DFT results

PdPt5Ge3 [Amm2] was studied in MACE-MPA-0 (machine-learned potential), where its incompressibility equals 186 GPa.

In the lab, Si0.5Ge0.5 (alloy, amorphous) shows an optical gap of 1.45 eV (film, hydrogenated a-Si,Ge:H, about 50 at.% Ge, glow discharge, Tauc plot). Within DFT (PBEsol), zinc-blende Si₀.₅Ge₀.₅(110) [F4̄3m] (7.9 Å layer with hydrogen surface passivation) is found to have a theoretical energy gap of 1.14 eV.

The (11-20) surface of Ga4AlAs5 [R3m] (4.1 Å film) was studied in DFT (PBE), where its ionization energy equals 5.30 eV.

TaW₃S₈ (tantalum tungsten sulfide) [Pmm2] was studied in GFN1-xTB (tight binding), where its N(E) within ~0.4 eV of EF equals 0.411 states/eV per atom.

Within MACE-MPA-0 (machine-learned potential), InGaAlP3 [Imm2] is found to have a formation energy of -0.42 eV per atom.

A bromine-for-sulfur substitution (next to 3 In) in ordered In₀.₅Ga₀.₅S₀.₅Se₀.₅ [P3m1] (site fraction 1/8) was studied in MACE-MPA-0+D3(BJ) (machine-learned potential), where its energy of substitution equals -0.12 eV.

Within DFT (PBEsol), the (001) facet of TaGaAs (tantalum gallium arsenide) [C2] (11.3 Å thick layer) is found to have an average nearest-neighbour interatomic distance of 2.574 Å, a separation of the film's two opposite outermost atomic planes of 9.681 Å and a minimum nearest-neighbour distance of 2.531 Å.

intermetallic Y₅Ru₂(001) [C2/c] (10.7 Å thick layer) was studied in DFT (PBEsol), where its average nearest-neighbour interatomic distance equals 2.697 Å, its separation of the film's two opposite outermost atomic planes equals 9.415 Å and its minimum nearest-neighbour distance equals 2.526 Å.

Within optB88-vdW, a neutral As-on-Pd antisite in CaPd2As2 [I4/mmm] (25-atom cell, from the pure elements) is found to have a defect formation enthalpy ΔHf of 1.86 eV.

Within DFT (PBE), the (010) surface of WMo2 [Fmmm] (8.9 Å film) is found to have a N(E) within ~0.2 eV of EF of 0.907 states/eV per atom.

The (010) facet of Pb₄SnS₅ (lead tin sulfide) [Immm] (8.7 Å thick layer) was studied in DFT-LDA, where its surface energy per unit area equals 0.37 J m⁻².

intermetallic Cu₃Al₄(100) [C2/m] (4.3 Å thick layer) was studied in DFT (PBE), where its surface energy per unit area equals 1.02 J m⁻².

cubic InN(110) (12.5 Å thick layer) was studied in MACE-MPA-0 (machine-learned potential), where its surface energy per unit area equals 1.28 J m⁻².

A freestanding sheet of MnPSe₃ was studied in DFT (PBE), where its total magnetic moment per atom equals 0.90 μB/atom.

Within DFT (PBEsol), Sb substituting for Ge (next to 2 Si and 2 Sn) in SnSi2Ge3 [Cm] (under +2.4% of biaxial strain in the (001) plane, 1 in 15) (remark: doubtful: it includes the strain energy of another functional's geometry) is found to have an energy of substitution of 0.56 eV.

Within DFT-LDA, the (11-20) surface of AlCu [P-6m2] (9.8 Å film) is found to have a N(E) within ~0.2 eV of EF of 0.281 states/eV per atom.

Within DFT (PBE), intermetallic TaWMo(100) [Fmm2] (4.8 Å thick layer) (remark: doubtful: it includes the strain energy of another functional's geometry) is found to have a surface energy per unit area of 3.53 J m⁻².

Within SevenNet-l3i5 (machine-learned potential), the (10-10) surface of wurtzite InSb [P63mc] (8.1 Å film) is found to have a surface energy per unit area of 0.26 J m⁻².

A zinc-for-indium substitution in InBP₂ [R3m] (14.3% Zn doping) was studied in DFT (PBE), where its lattice parameter a equals 3.624 Å, its c equals 18.91 Å, its average distance from the dopant site to its 4 nearest neighbors equals 2.321 Å and its volumetric strain based on volume per atom equals -3.256 %.

The (001) facet of NaSb (sodium antimonide) [P2₁/c] (16.4 Å thick layer) was studied in HSE06@PBE, where its EA equals 2.53 eV.

Within SevenNet-l3i5 (machine-learned potential), substitutional cobalt in fcc Pd (site fraction 1/27) is found to have an energy of substitution of 0.10 eV.

Within PET-OMat-S (machine-learned potential), a neutral gallium-on-magnesium antisite in intermetallic Mg₃La₃TlGa₂ [P3] (27-atom cell, chemical potentials of the pure elements) is found to have a defect formation enthalpy ΔHf of -0.21 eV.

Within DFT-LDA, the (100) surface of HfTiO4 [C2/m] (15.1 Å film) is found to have an ionization energy of 6.32 eV.

Within DFT (r2SCAN), Te(111) [Pm3̄m] (7.3 Å thick layer) (remark: doubtful: it includes the strain energy of another functional's geometry) is found to have a surface energy per unit area of 0.58 J m⁻².